Computed values

[MACE-MPA-0 (machine-learned potential)] Sc2BiAsO6 in R3m, #160 (remark: without LO-TO splitting): highest optical phonon frequency at Γ = 700 cm⁻¹